We ran DFT (PBEsol) on Mg3ZnO4 (Cmmm) (remark: doubtful) and found that its hole effective mass (harmonic mean over directions) is 1.585 m_e. When IrBiS (P213, no. 198) (-2.4% strain applied along the [001] axis) is calculated with r2SCAN+D3(BJ)+SOC, the ΔE vs. the undeformed cell is 9.046 meV per atom and the longitudinal stress in uniaxial tension (+) or compression (−) is -6.271 GPa. We ran hybrid DFT (HSE06) on HfNi3 (Pmmn, no. 59) and found that its calculated bandgap is 0.00 eV. We ran vdW-DF2 on Pt3Cu4 (R3m, no. 160) (remark: doubtful: it includes the strain energy of another functional's geometry) and found that its formation energy per atom is 0.03 eV per atom. We ran DFT (PBEsol) on Sc2In2GaN5 (R-3m, no. 166) and found that its electron effective mass is 0.45 m_e. When FeCo2In (P4/mmm, no. 123) is calculated with RPA@PBEsol (remark: doubtful: it includes the strain energy of another functional's geometry), the formation energy per atom is 0.09 eV per atom. When PtPdNi2SiGe3 (Pm, no. 6) (ε = -2.4% along [001], all other strain components zero) is calculated with DFT (r2SCAN), the DOS near EF (about ±0.2 eV) is 0.288 states/eV per atom, the ΔE vs. the undeformed cell is 6.345 meV per atom and the longitudinal stress in uniaxial tension (+) or compression (−) is -5.853 GPa. When Hf4NbCN4 (R3m, no. 160) is calculated with MACE-MPA-0 (machine-learned potential), the lowest zone-center optical phonon frequency (negative if imaginary) is 70.97 1/cm. We ran DFT (LDA) on Cu5Hg2Al (I4/mmm) and found that its formation energy per atom is -0.02 eV per atom. We ran hybrid DFT (HSE06) on famatinite Cu3SbS4 (I-42m) (remark: doubtful) and found that its calculated lowest direct band-gap energy E_dir is 0.471 eV. Experiment gives it a band gap of 0.74 eV (famatinite, 298 K). We ran DFT (r2SCAN) on CuMoO4 (copper molybdate) (P2/c, no. 13) and found that its magnetic moment per atom is 0.17 μB/atom. We ran DFT (PBEsol) on La6Al2NO (Fm-3m, no. 225) and found that its V/N is 24.9 Å³/atom. When TiBrI2 (Ama2, no. 40) is calculated with PBEsol+DMFT, the maximum dynamically screened moment of a d shell in the paramagnetic state is 0.821 μ_B, the maximum short-time (τ = 0) d-shell moment is 1.532 μ_B and the effective mass enhancement is 2.148. When TaNb3Co2Si4 (Cm, no. 8) is calculated with DFT (r2SCAN), the average Co-site bond length (4 nearest neighbors) is 2.228 Å. When BaMgAu (P4/nmm, no. 129) is calculated with WC (remark: doubtful: it relaxed to a cell whose proportions differ from the given one's by over 8%; without LO-TO splitting), the ω_max(Γ) is 247 1/cm. When H2AlCl5 (P1, no. 1) is calculated with HSE06+D3 (remark: doubtful), the hole effective mass (harmonic mean over directions) is 5.534 m_e.